{"formula": "Y2TeS", "sg": "R3m", "case": "(11-20) surface, 4.0 Å film", "xc": "WC", "density of states within about 0.2 eV of the Fermi level [states/eV per atom]": 0.875}
{"formula": "NaNi2In2", "sg": "#2", "xc": "DFT-HSE06", "theoretical band gap [eV]": 0.0}